Relaxed structures from a DFT study of CH2CHCH adsorbed on Ni-terminated δ-Ni2Si(100) (axes b < a < c) precovered with 5.7 SiCl per nm²

They can include metastable forms and reference structures, such as a clean host or a free molecule. Learned potentials proposed many of the starting structures, and made any amorphous part.

A slab (Cl6Ni48Si30), relaxed in rev-vdW-DF2 with the first 32 atoms held:
84
Lattice="10.2355 0 0 -0.551 10.2207 0 0 0 25" pbc="T T F"
Ni 0.311 1.679 6
Ni 7.85 4.234 6
Ni 5.154 6.789 6
Ni 2.457 9.344 6
Ni 4.737 0.949 6.646
Ni 2.041 3.504 6.646
Ni 9.58 6.059 6.646
Ni 6.883 8.614 6.646
Si 9.008 0.055 6.872
Si 6.311 2.61 6.872
Si 3.615 5.165 6.872
Si 0.918 7.72 6.872
Si 2.542 1.332 7.232
Si -0.155 3.887 7.232
Si 7.384 6.443 7.232
Si 4.687 8.998 7.232
Ni 8.507 2.226 7.459
Ni 5.81 4.782 7.459
Ni 3.114 7.337 7.459
Ni 0.417 9.892 7.459
Ni 6.777 0.401 8.104
Ni 4.081 2.956 8.104
Ni 1.384 5.511 8.104
Ni 8.923 8.067 8.104
Ni 0.762 2.154 8.508
Ni 8.3 4.709 8.508
Ni 5.604 7.264 8.508
Ni 2.907 9.819 8.508
Ni 9.268 0.329 9.154
Ni 6.571 2.884 9.154
Ni 3.874 5.439 9.154
Ni 1.178 7.994 9.154
Si 2.288 3.766 9.345
Si 7.13 8.876 9.345
Si 4.985 1.21 9.365
Si 9.827 6.321 9.365
Si 8.773 2.49 9.745
Si 6.059 5.061 9.745
Si 3.379 7.601 9.745
Si 0.665 10.172 9.745
Ni 2.785 1.594 9.985
Ni 0.094 4.145 9.985
Ni 7.628 6.705 9.985
Ni 4.935 9.256 9.985
Ni 7.276 0.831 10.537
Ni 4.483 3.476 10.537
Ni 1.882 5.942 10.537
Ni 9.325 8.588 10.536
Ni 7.871 4.254 11.009
Ni 2.476 9.366 11.008
Ni 0.291 1.66 11.074
Ni 5.133 6.77 11.074
Ni 4.67 0.883 11.643
Ni 2.039 3.504 11.612
Ni 9.515 5.992 11.641
Ni 6.88 8.613 11.613
Si 6.284 2.58 11.705
Si 0.89 7.692 11.704
Si 8.977 0.026 12.157
Si 3.586 5.138 12.156
Si 2.463 1.349 12.333
Si -0.136 3.812 12.333
Si 7.307 6.457 12.332
Si 4.705 8.924 12.333
Ni 8.453 2.234 12.408
Ni 5.82 4.729 12.4
Ni 3.059 7.346 12.407
Ni 0.426 9.841 12.403
Ni 6.759 0.408 12.981
Ni 4.083 2.945 12.982
Ni 1.368 5.517 12.982
Ni 8.927 8.052 12.98
Si 4.997 1.23 14.077
Si 9.841 6.338 14.077
Si 7.446 2.097 14.423
Si 5.73 3.726 14.419
Si 2.055 7.207 14.423
Si 0.336 8.835 14.419
Cl 4.086 0.279 15.674
Cl 8.933 5.387 15.675
Cl 8.222 1.715 16.293
Cl 5.319 4.508 16.28
Cl 2.836 6.835 16.293
Cl -0.081 9.606 16.284

A slab (Cl6Ni48Si30), relaxed in rev-vdW-DF2 with the first 32 atoms held:
84
Lattice="10.2355 0 0 -0.551 10.2207 0 0 0 25" pbc="T T F"
Ni 0.311 1.679 6
Ni 7.85 4.234 6
Ni 5.154 6.789 6
Ni 2.457 9.344 6
Ni 4.737 0.949 6.646
Ni 2.041 3.504 6.646
Ni 9.58 6.059 6.646
Ni 6.883 8.614 6.646
Si 9.008 0.055 6.872
Si 6.311 2.61 6.872
Si 3.615 5.165 6.872
Si 0.918 7.72 6.872
Si 2.542 1.332 7.232
Si -0.155 3.887 7.232
Si 7.384 6.443 7.232
Si 4.687 8.998 7.232
Ni 8.507 2.226 7.459
Ni 5.81 4.782 7.459
Ni 3.114 7.337 7.459
Ni 0.417 9.892 7.459
Ni 6.777 0.401 8.104
Ni 4.081 2.956 8.104
Ni 1.384 5.511 8.104
Ni 8.923 8.067 8.104
Ni 0.762 2.154 8.508
Ni 8.3 4.709 8.508
Ni 5.604 7.264 8.508
Ni 2.907 9.819 8.508
Ni 9.268 0.329 9.154
Ni 6.571 2.884 9.154
Ni 3.874 5.439 9.154
Ni 1.178 7.994 9.154
Si 4.986 1.212 9.327
Si 2.289 3.776 9.317
Si 9.832 6.326 9.328
Si 7.141 8.877 9.317
Si 8.764 2.483 9.732
Si 6.053 5.053 9.732
Si 3.353 7.592 9.769
Si 0.659 10.145 9.769
Ni 2.791 1.595 9.928
Ni 4.936 9.261 9.928
Ni 0.092 4.14 9.953
Ni 7.623 6.703 9.952
Ni 7.263 0.823 10.57
Ni 4.475 3.464 10.57
Ni 1.799 5.967 10.574
Ni 9.356 8.506 10.574
Ni 7.874 4.259 10.992
Ni 0.302 1.703 11.059
Ni 5.178 6.782 11.059
Ni 2.5 9.39 11.051
Ni 4.752 0.964 11.633
Ni 2.026 3.485 11.588
Ni 9.545 6.023 11.585
Ni 6.865 8.598 11.588
Si 6.338 2.638 11.675
Si 9.025 0.042 11.995
Si 3.601 5.181 11.995
Si 0.905 7.707 12.004
Si 2.505 1.298 12.207
Si 4.655 8.959 12.207
Si 10.021 3.833 12.257
Si 7.333 6.38 12.257
Ni 3.088 7.331 12.303
Ni 0.412 9.866 12.303
Ni 8.458 2.207 12.423
Ni 5.793 4.732 12.423
Ni 1.317 5.463 12.994
Ni 8.878 7.997 12.994
Ni 6.78 0.328 13.058
Ni 4.008 2.955 13.058
Si 4.995 1.221 14.066
Si 2.228 3.796 14.068
Si 9.868 6.364 14.093
Si 7.164 8.815 14.068
Si 7.466 2.081 14.436
Si 5.721 3.734 14.436
Cl 1.366 2.784 15.646
Cl 8.918 5.361 15.649
Cl 6.199 7.899 15.644
Cl 4.087 0.262 15.65
Cl 8.209 1.615 16.32
Cl 5.218 4.451 16.319

A slab (Cl6Ni48Si30), relaxed in rev-vdW-DF2 with the first 32 atoms held:
84
Lattice="10.2355 0 0 -0.551 10.2207 0 0 0 25" pbc="T T F"
Ni 0.311 1.679 6
Ni 7.85 4.234 6
Ni 5.154 6.789 6
Ni 2.457 9.344 6
Ni 4.737 0.949 6.646
Ni 2.041 3.504 6.646
Ni 9.58 6.059 6.646
Ni 6.883 8.614 6.646
Si 9.008 0.055 6.872
Si 6.311 2.61 6.872
Si 3.615 5.165 6.872
Si 0.918 7.72 6.872
Si 2.542 1.332 7.232
Si -0.155 3.887 7.232
Si 7.384 6.443 7.232
Si 4.687 8.998 7.232
Ni 8.507 2.226 7.459
Ni 5.81 4.782 7.459
Ni 3.114 7.337 7.459
Ni 0.417 9.892 7.459
Ni 6.777 0.401 8.104
Ni 4.081 2.956 8.104
Ni 1.384 5.511 8.104
Ni 8.923 8.067 8.104
Ni 0.762 2.154 8.508
Ni 8.3 4.709 8.508
Ni 5.604 7.264 8.508
Ni 2.907 9.819 8.508
Ni 9.268 0.329 9.154
Ni 6.571 2.884 9.154
Ni 3.874 5.439 9.154
Ni 1.178 7.994 9.154
Si 9.818 6.303 9.305
Si 7.129 8.884 9.333
Si 4.986 1.216 9.357
Si 2.291 3.763 9.361
Si 3.379 7.609 9.721
Si 0.673 10.172 9.718
Si 8.782 2.474 9.756
Si 6.034 5.074 9.761
Ni 2.795 1.599 9.992
Ni 0.097 4.138 9.991
Ni 7.616 6.712 9.954
Ni 4.942 9.259 9.969
Ni 7.274 0.812 10.581
Ni 4.466 3.493 10.557
Ni 1.93 5.91 10.561
Ni 9.284 8.586 10.576
Ni 7.855 4.256 10.98
Ni 2.498 9.398 10.998
Ni 0.36 1.608 11.115
Ni 5.02 6.775 11.154
Si 0.895 7.673 11.506
Ni 4.728 0.92 11.647
Ni 2.045 3.523 11.647
Ni 9.491 6 11.587
Ni 6.854 8.582 11.646
Si 6.303 2.625 11.681
Si 9.079 0.047 12.057
Si 2.483 1.337 12.322
Si -0.137 3.814 12.329
Si 3.533 5.193 12.279
Si 7.293 6.388 12.256
Si 4.618 8.938 12.268
Ni 8.473 2.224 12.367
Ni 5.781 4.735 12.427
Ni 2.906 7.438 12.541
Ni 0.516 9.705 12.485
Ni 4.081 2.946 12.997
Ni 1.298 5.583 12.998
Ni 6.78 0.36 13.06
Ni 8.92 8.032 13.059
Si 9.612 6.119 13.962
Si 1.067 7.898 14.014
Si 7.113 8.814 14.045
Si 5.031 1.275 14.106
Si 7.539 2.11 14.4
Si 5.762 3.725 14.433
Cl 8.774 5.231 15.62
Cl 6.175 7.888 15.628
Cl 4.264 0.449 15.825
Cl 1.328 8.312 16.032
Cl 8.435 1.62 16.208
Cl 5.175 4.45 16.282

A slab (Cl6Ni48Si30), relaxed in rev-vdW-DF2 with the first 32 atoms held:
84
Lattice="10.2355 0 0 -0.551 10.2207 0 0 0 25" pbc="T T F"
Ni 0.311 1.679 6
Ni 7.85 4.234 6
Ni 5.154 6.789 6
Ni 2.457 9.344 6
Ni 4.737 0.949 6.646
Ni 2.041 3.504 6.646
Ni 9.58 6.059 6.646
Ni 6.883 8.614 6.646
Si 9.008 0.055 6.872
Si 6.311 2.61 6.872
Si 3.615 5.165 6.872
Si 0.918 7.72 6.872
Si 2.542 1.332 7.232
Si -0.155 3.887 7.232
Si 7.384 6.443 7.232
Si 4.687 8.998 7.232
Ni 8.507 2.226 7.459
Ni 5.81 4.782 7.459
Ni 3.114 7.337 7.459
Ni 0.417 9.892 7.459
Ni 6.777 0.401 8.104
Ni 4.081 2.956 8.104
Ni 1.384 5.511 8.104
Ni 8.923 8.067 8.104
Ni 0.762 2.154 8.508
Ni 8.3 4.709 8.508
Ni 5.604 7.264 8.508
Ni 2.907 9.819 8.508
Ni 9.268 0.329 9.154
Ni 6.571 2.884 9.154
Ni 3.874 5.439 9.154
Ni 1.178 7.994 9.154
Si 4.987 1.217 9.325
Si 2.286 3.775 9.3
Si 7.145 8.881 9.3
Si 9.842 6.326 9.365
Si 8.765 2.498 9.697
Si 6.073 5.055 9.692
Si 3.369 7.581 9.771
Si 0.645 10.161 9.772
Ni 2.792 1.594 9.934
Ni 4.948 9.265 9.917
Ni 0.077 4.138 9.968
Ni 7.634 6.698 9.954
Ni 7.303 0.858 10.615
Ni 4.502 3.515 10.569
Ni 1.812 5.942 10.561
Ni 9.346 8.508 10.581
Ni 2.482 9.389 11.024
Ni 0.226 1.716 11.105
Ni 7.826 4.205 11.052
Ni 5.188 6.669 11.116
Ni 2.058 3.492 11.539
Ni 4.704 0.909 11.602
Ni 6.853 8.615 11.569
Si 6.261 2.59 11.687
Ni 9.546 5.983 11.65
Si 0.909 7.699 11.893
Si 9.016 0.053 12.038
Si 2.453 1.341 12.232
Si 3.579 5.114 12.161
Si 7.312 6.431 12.214
Ni 3.085 7.31 12.233
Si 4.635 8.918 12.175
Si -0.082 3.796 12.282
Ni 0.412 9.857 12.29
Ni 8.449 2.235 12.643
Ni 5.824 4.734 12.67
Ni 4.005 2.924 12.976
Ni 1.372 5.46 12.987
Ni 8.85 8.046 13.008
Ni 6.708 0.295 13.067
Si 7.673 4.045 13.654
Si 4.845 1.152 14.029
Si 7.08 8.76 14.034
Si -0.285 6.522 14.055
Si 7.254 1.81 14.608
Si 5.423 3.515 14.608
Cl 1.497 6.233 15.274
Cl 8.695 5.07 15.384
Cl 3.933 0.145 15.593
Cl 6.106 7.78 15.581
Cl 8.033 1.445 16.487
Cl 5.029 4.261 16.493

A slab (C3Cl6H4Ni48Si30), relaxed in rev-vdW-DF2 with the first 32 atoms held:
91
Lattice="10.2355 0 0 -0.551 10.2207 0 0 0 22.5" pbc="T T F"
Ni 0.311 1.679 6
Ni 7.85 4.234 6
Ni 5.154 6.789 6
Ni 2.457 9.344 6
Ni 4.737 0.949 6.646
Ni 2.041 3.504 6.646
Ni 9.58 6.059 6.646
Ni 6.883 8.614 6.646
Si 9.008 0.055 6.872
Si 6.311 2.61 6.872
Si 3.615 5.165 6.872
Si 0.918 7.72 6.872
Si 2.542 1.332 7.232
Si -0.155 3.887 7.232
Si 7.384 6.443 7.232
Si 4.687 8.998 7.232
Ni 8.507 2.226 7.459
Ni 5.81 4.782 7.459
Ni 3.114 7.337 7.459
Ni 0.417 9.892 7.459
Ni 6.777 0.401 8.104
Ni 4.081 2.956 8.104
Ni 1.384 5.511 8.104
Ni 8.923 8.067 8.104
Ni 0.762 2.154 8.508
Ni 8.3 4.709 8.508
Ni 5.604 7.264 8.508
Ni 2.907 9.819 8.508
Ni 9.268 0.329 9.154
Ni 6.571 2.884 9.154
Ni 3.874 5.439 9.154
Ni 1.178 7.994 9.154
Si 7.124 8.87 9.232
Si 2.287 3.764 9.348
Si 9.837 6.32 9.306
Si 4.991 1.209 9.397
Si 8.765 2.498 9.741
Si 6.067 5.044 9.734
Si 3.359 7.629 9.741
Si 0.68 10.161 9.736
Ni 7.653 6.685 9.907
Ni 2.793 1.593 9.962
Ni 0.098 4.154 9.964
Ni 4.938 9.275 9.965
Ni 7.213 0.885 10.602
Ni 4.531 3.378 10.558
Ni 1.774 6.02 10.564
Ni 9.415 8.511 10.589
Ni 0.331 1.706 11.041
Ni 7.879 4.281 11.035
Ni 5.188 6.839 10.977
Ni 2.477 9.408 11.088
Ni 6.942 8.55 11.434
Ni 9.563 6.084 11.619
Ni 2.04 3.484 11.666
Si 3.626 5.192 11.662
Si 9.049 0.072 11.799
Ni 4.881 0.874 11.793
Si 6.345 2.688 11.84
Si 0.945 7.768 11.957
Si 2.575 1.276 12.248
Si 7.323 6.422 12.232
Si -0.192 3.833 12.254
Si 4.759 8.886 12.287
Ni 8.466 2.216 12.432
Ni 5.76 4.809 12.388
Ni 3.121 7.313 12.381
Ni 0.379 9.877 12.515
Ni 4.135 2.917 13.047
Ni 1.35 5.516 13.044
Ni 8.804 8.066 13.059
Ni 6.576 10.194 13.151
Si 9.73 6.244 13.949
Si 5.232 1.265 14.108
Si 2.358 3.796 14.069
H -0.008 0.802 14.403
Si 7.508 1.794 14.407
Si 4.767 4.708 14.416
Si 3.026 6.343 14.407
C 7.531 9.087 14.394
C -0.279 9.961 14.456
H 6.851 8.424 14.95
C 8.873 9.065 14.856
H 0.652 9.798 15.016
Cl 8.825 5.387 15.596
Cl 4.285 0.242 15.654
Cl 1.479 2.904 15.713
H 9.083 8.409 15.713
Cl 8.221 1.846 16.347
Cl 5.485 4.355 16.337
Cl 2.488 7.102 16.271

A slab (C3Cl6H4Ni48Si30), relaxed in rev-vdW-DF2 with the first 32 atoms held:
91
Lattice="10.2355 0 0 -0.551 10.2207 0 0 0 22.5" pbc="T T F"
Ni 0.311 1.679 6
Ni 7.85 4.234 6
Ni 5.154 6.789 6
Ni 2.457 9.344 6
Ni 4.737 0.949 6.646
Ni 2.041 3.504 6.646
Ni 9.58 6.059 6.646
Ni 6.883 8.614 6.646
Si 9.008 0.055 6.872
Si 6.311 2.61 6.872
Si 3.615 5.165 6.872
Si 0.918 7.72 6.872
Si 2.542 1.332 7.232
Si -0.155 3.887 7.232
Si 7.384 6.443 7.232
Si 4.687 8.998 7.232
Ni 8.507 2.226 7.459
Ni 5.81 4.782 7.459
Ni 3.114 7.337 7.459
Ni 0.417 9.892 7.459
Ni 6.777 0.401 8.104
Ni 4.081 2.956 8.104
Ni 1.384 5.511 8.104
Ni 8.923 8.067 8.104
Ni 0.762 2.154 8.508
Ni 8.3 4.709 8.508
Ni 5.604 7.264 8.508
Ni 2.907 9.819 8.508
Ni 9.268 0.329 9.154
Ni 6.571 2.884 9.154
Ni 3.874 5.439 9.154
Ni 1.178 7.994 9.154
Si 4.98 1.209 9.322
Si 2.28 3.765 9.332
Si 9.832 6.314 9.297
Si 7.132 8.877 9.354
Si 8.761 2.504 9.728
Si 6.075 5.05 9.738
Si 3.365 7.608 9.745
Si 0.669 10.161 9.755
Ni 7.632 6.717 9.933
Ni 2.791 1.587 9.967
Ni 0.093 4.154 9.992
Ni 4.937 9.253 9.955
Ni 7.16 0.87 10.543
Ni 4.533 3.403 10.539
Ni 1.809 6.022 10.58
Ni 9.417 8.474 10.595
Ni 0.366 1.765 11.036
Ni 5.205 6.839 11.019
Ni 7.891 4.26 11.069
Ni 2.451 9.35 11.052
Ni 9.632 6.046 11.54
Si 9.059 0.082 11.619
Ni 4.692 0.93 11.612
Ni 2.013 3.558 11.593
Ni 6.936 8.603 11.702
Si 3.615 5.175 11.781
Si 6.291 2.631 11.906
Si 0.939 7.713 12.085
Si 7.415 6.373 12.223
Si 2.473 1.382 12.302
Ni 8.453 2.151 12.304
Si 4.677 8.972 12.257
Si 9.976 3.847 12.377
Ni 5.798 4.794 12.373
Ni 3.159 7.337 12.396
Ni 0.387 9.889 12.396
Ni 4.088 3.009 12.99
Ni 6.686 0.427 13.064
Ni 1.493 5.635 13.092
Ni 9.031 7.812 13.181
Si 7.214 8.909 14.029
Si 4.904 1.29 14.052
C 0.348 4.296 14.092
Si 8.435 1.204 14.345
Si 4.795 4.604 14.405
Si 3.217 6.371 14.401
Si 9.618 9.77 14.382
H 0.97 3.539 14.59
H 8.303 5.847 14.648
C 9.237 6.429 14.704
C 0.159 5.506 14.787
H 9.207 7.074 15.589
Cl 4.08 0.404 15.72
H 0.723 5.611 15.722
Cl 6.333 8.007 15.675
Cl 8.218 2.022 16.236
Cl 5.722 4.375 16.248
Cl 2.884 7.174 16.287
Cl 0.075 9.509 16.32

A slab (C3Cl6H4Ni48Si30), relaxed in rev-vdW-DF2 with the first 32 atoms held:
91
Lattice="10.2355 0 0 -0.551 10.2207 0 0 0 22.5" pbc="T T F"
Ni 0.311 1.679 6
Ni 7.85 4.234 6
Ni 5.154 6.789 6
Ni 2.457 9.344 6
Ni 4.737 0.949 6.646
Ni 2.041 3.504 6.646
Ni 9.58 6.059 6.646
Ni 6.883 8.614 6.646
Si 9.008 0.055 6.872
Si 6.311 2.61 6.872
Si 3.615 5.165 6.872
Si 0.918 7.72 6.872
Si 2.542 1.332 7.232
Si -0.155 3.887 7.232
Si 7.384 6.443 7.232
Si 4.687 8.998 7.232
Ni 8.507 2.226 7.459
Ni 5.81 4.782 7.459
Ni 3.114 7.337 7.459
Ni 0.417 9.892 7.459
Ni 6.777 0.401 8.104
Ni 4.081 2.956 8.104
Ni 1.384 5.511 8.104
Ni 8.923 8.067 8.104
Ni 0.762 2.154 8.508
Ni 8.3 4.709 8.508
Ni 5.604 7.264 8.508
Ni 2.907 9.819 8.508
Ni 9.268 0.329 9.154
Ni 6.571 2.884 9.154
Ni 3.874 5.439 9.154
Ni 1.178 7.994 9.154
Si 4.99 1.216 9.303
Si 2.299 3.769 9.34
Si 9.831 6.328 9.292
Si 7.125 8.875 9.293
Si 6.069 5.054 9.697
Si 3.365 7.615 9.702
Si 0.698 10.151 9.734
Si 8.742 2.512 9.758
Ni 2.803 1.604 9.948
Ni 0.106 4.162 9.923
Ni 7.632 6.697 9.948
Ni 4.92 9.254 9.953
Ni 7.15 0.9 10.582
Ni 4.608 3.402 10.621
Ni 1.798 6.052 10.618
Ni 9.412 8.485 10.556
Ni 0.324 1.681 11.006
Ni 5.132 6.772 11.037
Ni 7.75 4.256 11.134
Ni 2.432 9.253 11.165
Ni 6.86 8.604 11.544
Ni 4.722 0.896 11.588
Ni 2.003 3.461 11.649
Ni 9.546 6.049 11.571
Si 8.993 0.033 11.697
Si 3.591 5.143 11.672
Si 6.309 2.613 12.059
Si 0.905 7.72 12.062
Si 2.455 1.215 12.201
Si 9.988 3.837 12.174
Si 7.351 6.455 12.247
Si 4.696 8.953 12.255
Ni 8.499 2.166 12.371
Ni 0.292 9.878 12.517
Ni 5.725 4.828 12.662
Ni 3.157 7.257 12.677
Ni 8.877 8.134 13.03
Ni 6.856 0.373 13.091
Ni 4.058 2.783 13.062
Ni 1.217 5.491 13.064
Si 4.992 6.613 13.813
Si 4.903 0.933 13.928
Si 2.183 3.659 14.002
Si 9.592 6.301 14.005
C 9.219 9.807 14.003
C 8.736 0.646 14.205
H 9.151 1.697 14.168
Si 4.542 4.31 14.61
Si 2.719 6.04 14.62
H -0.434 9.639 14.928
C 7.558 0.522 14.995
H 7.221 1.421 15.523
Cl 8.715 5.117 15.481
Cl 5.914 7.474 15.471
H 6.8 9.794 15.494
Cl 3.992 0.032 15.552
Cl 1.265 2.665 15.578
Cl 5.224 3.879 16.514
Cl 2.278 6.696 16.529

A slab (C3Cl6H4Ni48Si30), relaxed in rev-vdW-DF2 with the first 32 atoms held:
91
Lattice="10.2355 0 0 -0.551 10.2207 0 0 0 22.5" pbc="T T F"
Ni 0.311 1.679 6
Ni 7.85 4.234 6
Ni 5.154 6.789 6
Ni 2.457 9.344 6
Ni 4.737 0.949 6.646
Ni 2.041 3.504 6.646
Ni 9.58 6.059 6.646
Ni 6.883 8.614 6.646
Si 9.008 0.055 6.872
Si 6.311 2.61 6.872
Si 3.615 5.165 6.872
Si 0.918 7.72 6.872
Si 2.542 1.332 7.232
Si -0.155 3.887 7.232
Si 7.384 6.443 7.232
Si 4.687 8.998 7.232
Ni 8.507 2.226 7.459
Ni 5.81 4.782 7.459
Ni 3.114 7.337 7.459
Ni 0.417 9.892 7.459
Ni 6.777 0.401 8.104
Ni 4.081 2.956 8.104
Ni 1.384 5.511 8.104
Ni 8.923 8.067 8.104
Ni 0.762 2.154 8.508
Ni 8.3 4.709 8.508
Ni 5.604 7.264 8.508
Ni 2.907 9.819 8.508
Ni 9.268 0.329 9.154
Ni 6.571 2.884 9.154
Ni 3.874 5.439 9.154
Ni 1.178 7.994 9.154
Si 4.984 1.204 9.349
Si 9.832 6.324 9.3
Si 7.124 8.875 9.283
Si 2.29 3.768 9.377
Si 8.781 2.498 9.734
Si 6.061 5.054 9.729
Si 3.361 7.614 9.74
Si 0.679 10.157 9.736
Ni 7.629 6.709 9.922
Ni 2.792 1.586 9.973
Ni 0.112 4.165 9.973
Ni 4.924 9.257 9.968
Ni 7.223 0.849 10.546
Ni 4.496 3.408 10.542
Ni 1.812 6.019 10.591
Ni 9.394 8.53 10.587
Ni 0.353 1.707 11.049
Ni 7.895 4.278 10.984
Ni 5.174 6.816 11.038
Ni 2.443 9.348 11.105
Ni 6.899 8.606 11.52
Ni 9.495 6.105 11.572
Ni 4.811 0.881 11.69
Si 6.341 2.639 11.676
Ni 2.046 3.5 11.707
Si 9.03 0.083 11.812
Si 3.646 5.174 11.785
Si 0.917 7.743 11.985
Si 7.294 6.424 12.238
Si 2.534 1.262 12.252
Si 10.014 3.831 12.253
Si 4.693 8.91 12.283
Ni 8.456 2.217 12.379
Ni 5.803 4.742 12.371
Ni 3.105 7.278 12.482
Ni 0.345 9.866 12.526
Ni 4.097 2.91 13.033
Ni 1.234 5.497 12.985
Ni 7 0.168 13.14
Ni 8.791 8.047 13.051
Si 5.118 1.154 14.028
Si 9.681 6.235 13.959
Si 2.508 3.945 14.191
C 7.415 9.132 14.276
H 10.155 0.835 14.395
Si 7.501 2.069 14.418
Si 5.776 3.72 14.389
C -0.386 9.985 14.441
Si 2.764 6.296 14.46
H 6.719 8.458 14.796
C 8.73 9.112 14.803
H 0.519 9.793 15.034
Cl 4.2 0.232 15.643
Cl 8.781 5.362 15.606
Cl 1.513 2.965 15.73
H 8.889 8.47 15.681
Cl 5.369 4.482 16.29
Cl 2.3 7.118 16.313
Cl 8.207 1.769 16.35

A slab (C3Cl6H4Ni48Si30), relaxed in rev-vdW-DF2 with the first 32 atoms held:
91
Lattice="10.2355 0 0 -0.551 10.2207 0 0 0 22.5" pbc="T T F"
Ni 0.311 1.679 6
Ni 7.85 4.234 6
Ni 5.154 6.789 6
Ni 2.457 9.344 6
Ni 4.737 0.949 6.646
Ni 2.041 3.504 6.646
Ni 9.58 6.059 6.646
Ni 6.883 8.614 6.646
Si 9.008 0.055 6.872
Si 6.311 2.61 6.872
Si 3.615 5.165 6.872
Si 0.918 7.72 6.872
Si 2.542 1.332 7.232
Si -0.155 3.887 7.232
Si 7.384 6.443 7.232
Si 4.687 8.998 7.232
Ni 8.507 2.226 7.459
Ni 5.81 4.782 7.459
Ni 3.114 7.337 7.459
Ni 0.417 9.892 7.459
Ni 6.777 0.401 8.104
Ni 4.081 2.956 8.104
Ni 1.384 5.511 8.104
Ni 8.923 8.067 8.104
Ni 0.762 2.154 8.508
Ni 8.3 4.709 8.508
Ni 5.604 7.264 8.508
Ni 2.907 9.819 8.508
Ni 9.268 0.329 9.154
Ni 6.571 2.884 9.154
Ni 3.874 5.439 9.154
Ni 1.178 7.994 9.154
Si 4.976 1.214 9.309
Si 2.3 3.775 9.335
Si 9.831 6.322 9.277
Si 7.144 8.861 9.37
Si 8.766 2.494 9.7
Si 6.072 5.048 9.745
Si 0.668 10.176 9.712
Si 3.359 7.593 9.78
Ni 0.095 4.134 9.929
Ni 4.945 9.25 9.936
Ni 2.788 1.599 9.968
Ni 7.637 6.701 9.975
Ni 7.215 0.859 10.551
Ni 4.493 3.482 10.554
Ni 1.818 5.936 10.568
Ni 9.414 8.534 10.598
Ni 0.291 1.718 11.043
Ni 7.891 4.186 11.052
Ni 5.227 6.759 11.069
Ni 2.381 9.428 11.088
Ni 9.58 6.015 11.49
Ni 4.721 0.926 11.577
Ni 2.034 3.527 11.597
Si 8.977 0.064 11.725
Ni 6.944 8.525 11.727
Si 6.329 2.609 11.755
Si 0.918 7.714 11.932
Si -0.161 3.905 12.247
Si 3.574 5.144 12.165
Ni 3.124 7.343 12.182
Si 4.677 8.956 12.208
Si 2.497 1.349 12.272
Si 7.417 6.316 12.316
Ni 5.804 4.72 12.46
Ni 0.322 9.961 12.546
Ni 8.569 2.215 12.666
Ni 6.728 0.373 13.018
Ni 4.06 2.937 12.972
Ni 1.355 5.569 13.002
Ni 9.101 7.815 13.121
Si -0.006 1.374 13.882
Si 4.903 1.19 14.033
C 0.368 7.12 14.136
Si 7.123 8.846 14.064
H 1.199 7.786 14.417
Si 5.658 3.688 14.468
Si 7.329 2.01 14.558
Si 9.316 9.417 14.68
C 0.519 5.85 14.802
H 9.914 5.178 15
C 1.854 5.482 15.054
H 2.618 6.26 15.14
Cl 1.017 2.334 15.422
H 2.109 4.509 15.464
Cl 6.104 7.763 15.513
Cl 3.997 0.134 15.568
Cl 5.059 4.412 16.324
Cl 7.838 1.552 16.526
Cl -0.141 9.057 16.565

A slab (Cl6Ni48Si30), relaxed in rev-vdW-DF2 with the first 32 atoms held:
84
Lattice="10.2355 0 0 -0.551 10.2207 0 0 0 22.5" pbc="T T F"
Ni 0.311 1.679 6
Ni 7.85 4.234 6
Ni 5.154 6.789 6
Ni 2.457 9.344 6
Ni 4.737 0.949 6.646
Ni 2.041 3.504 6.646
Ni 9.58 6.059 6.646
Ni 6.883 8.614 6.646
Si 9.008 0.055 6.872
Si 6.311 2.61 6.872
Si 3.615 5.165 6.872
Si 0.918 7.72 6.872
Si 2.542 1.332 7.232
Si -0.155 3.887 7.232
Si 7.384 6.443 7.232
Si 4.687 8.998 7.232
Ni 8.507 2.226 7.459
Ni 5.81 4.782 7.459
Ni 3.114 7.337 7.459
Ni 0.417 9.892 7.459
Ni 6.777 0.401 8.104
Ni 4.081 2.956 8.104
Ni 1.384 5.511 8.104
Ni 8.923 8.067 8.104
Ni 0.762 2.154 8.508
Ni 8.3 4.709 8.508
Ni 5.604 7.264 8.508
Ni 2.907 9.819 8.508
Ni 9.268 0.329 9.154
Ni 6.571 2.884 9.154
Ni 3.874 5.439 9.154
Ni 1.178 7.994 9.154
Si 4.984 1.213 9.324
Si 2.283 3.768 9.336
Si 9.828 6.318 9.36
Si 7.135 8.871 9.356
Si 8.757 2.504 9.739
Si 6.07 5.053 9.736
Si 3.365 7.613 9.747
Si 0.683 10.153 9.743
Ni 2.795 1.585 9.972
Ni 0.088 4.15 9.983
Ni 7.628 6.709 9.997
Ni 4.934 9.26 9.959
Ni 1.804 6.035 10.517
Ni 9.432 8.487 10.547
Ni 7.178 0.894 10.565
Ni 4.545 3.401 10.554
Ni 0.347 1.71 11.001
Ni 5.169 6.817 11.039
Ni 7.867 4.253 11.055
Ni 2.429 9.32 11.087
Ni 4.702 0.928 11.613
Ni 2.023 3.471 11.59
Ni 9.597 6.042 11.63
Si 9.033 0.051 11.678
Ni 6.845 8.61 11.661
Si 3.575 5.147 11.794
Si 6.317 2.632 11.944
Si 0.89 7.664 12.19
Si 2.48 1.325 12.306
Si -0.159 3.875 12.341
Si 7.408 6.384 12.329
Si 4.627 8.962 12.265
Ni 8.512 2.187 12.379
Ni 5.779 4.793 12.383
Ni 3.116 7.301 12.439
Ni 0.378 9.886 12.432
Ni 1.473 5.486 12.936
Ni 4.075 2.988 13.005
Ni 8.917 8.057 12.988
Ni 6.695 0.429 13.067
Si 4.889 1.255 14.053
Si 7.152 8.895 14.068
Si 8.42 1.203 14.403
Si 4.8 4.582 14.423
Si 3.091 6.207 14.402
Si 9.562 9.75 14.425
Cl 4.046 0.29 15.668
Cl 6.235 7.966 15.672
Cl 8.137 1.979 16.296
Cl 5.719 4.37 16.261
Cl 2.516 6.886 16.265
Cl 0.055 9.411 16.326
